| Compound | Space group | System | Theory | Result |
|---|---|---|---|---|
| In7GaSe8 | - | neutral In vacancy (site 1 of 3) in a sheet, 32-atom cell | r2SCAN meta-GGA | thickness t measured between outermost atomic centres 6.168 Å; average nearest-neighbor outward relaxation at the defect site -0.599 Å; largest displacement magnitude among host-lattice atoms 1.446 Å |
| Cs2CrF6 | - | (110) film, about 13 Å thick, with H for the outermost F | DFT (PBEsol) | thickness t measured between outermost atomic centres 12.02 Å; substituent–host NN distance in the slab 1.612 Å |
| AsP | - | Ge on the As site (Ge_As) in a sheet, 6.25% Ge | r2SCAN meta-GGA | thickness t measured between outermost atomic centres 1.578 Å; average nearest-neighbor distance at the 3-coordinate dopant site 2.377 Å; ΔA_atom/A_atom 0.820 % |
| GaBNP | - | neutral Ga vacancy (V_Ga) in a sheet, 32-atom cell | DFT (PBEsol) | thickness t measured between outermost atomic centres 3.985 Å; largest displacement magnitude among host-lattice atoms 0.700 Å |
| Ta2Mo3S10 | - | neutral S-on-Mo antisite defect (S_Mo) (site 3 of 3) in a sheet, 30-atom cell | r2SCAN meta-GGA | thickness t measured between outermost atomic centres 3.346 Å; average nearest-neighbor outward relaxation at the defect site 0.133 Å; largest displacement magnitude among host-lattice atoms 0.257 Å |
| ZrS2Br2 | - | Cl substituting for Br in a sheet, 3.57% Cl | HSE06 hybrid DFT | thickness t measured between outermost atomic centres 3.979 Å; average nearest-neighbor distance at the 2-coordinate dopant site 2.616 Å; ΔA_atom/A_atom -0.245 % |
| IrNi3Se8 | - | neutral Ir-on-Ni antisite defect (Ir_Ni) in a sheet, 36-atom cell | r2SCAN meta-GGA | thickness t measured between outermost atomic centres 2.688 Å; average nearest-neighbor outward relaxation at the defect site 0.092 Å; largest displacement magnitude among host-lattice atoms 0.115 Å |
| NbMo2Se4Te2 | - | neutral Mo vacancy (next to 6 Se) in a sheet, 27-atom cell | r2SCAN meta-GGA | thickness t measured between outermost atomic centres 3.907 Å; average nearest-neighbor outward relaxation at the defect site 0.017 Å; largest displacement magnitude among host-lattice atoms 0.147 Å |
| Sb3Se4 | - | neutral Se vacancy (V_Se) (6-fold site) in a sheet, 28-atom cell | DFT (PBEsol) | thickness t measured between outermost atomic centres 10.02 Å; average nearest-neighbor outward relaxation at the defect site -0.459 Å; largest displacement magnitude among host-lattice atoms 2.571 Å |
| Cu2SnCl6 | - | neutral Cu vacancy (V_Cu) in a sheet, 36-atom cell | r2SCAN meta-GGA | thickness t measured between outermost atomic centres 3.330 Å; average nearest-neighbor outward relaxation at the defect site 0.156 Å; largest displacement magnitude among host-lattice atoms 0.699 Å |
| InAlSe3 | - | neutral Se vacancy (V_Se) (next to 1 Al) in a sheet, 45-atom cell | HSE06 hybrid DFT | thickness t measured between outermost atomic centres 6.452 Å; largest displacement magnitude among host-lattice atoms 0.785 Å |
| VSe2H | R3m | sheet, 5 layers | r2SCAN+D3(BJ) | thickness t measured between outermost atomic centres 29.65 Å; average spacing between neighboring layers 6.573 Å |